Computed values

Task: estimate the r²SCAN on HSE06 geometries result for C on O's site next to Mg on Hf's site in HfZrO4 (space group Pc) (polar orthorhombic phase, Hf and Zr in alternate (001) planes, charge -1, spin 1/2, on the O site with 2 Hf and 1 Zr at a mean 2.11 Å, about C1 symmetry, nucleus: Zr with 7 O at 2.02 to 2.28 Å and 1 C at 2.54 Å, 2.54 Å from the atom with the most spin) (remark: the isotropic part is numerically unsure by about 3 MHz; the isotropic part lacks core polarization; in a test radical the isotropic part was over 25% off the all-electron value).
Answer: isotropic ⁹¹Zr HFCC 8.18 MHz

Q: What does PBEsol on HSE06 geometries give for an oxygen–chlorine defect pair (O_i–Cl_O) in m-zirconium dioxide (charge -2, spin 1/2, on the O site with 3 Zr at a mean 2.09 Å, about C1 symmetry, nucleus: Zr with 7 O at 2.06 to 2.28 Å, 3.15 Å from the atom with the most spin) (remark: hardly checked against measurements for such a metal; much of the isotropic part may be the PAW potential's error; the isotropic part is numerically unsure by about 3 MHz; the orbital term is left out, and may be large; the isotropic part lacks core polarization)?
A: The isotropic ⁹¹Zr HFCC is 19.4 MHz.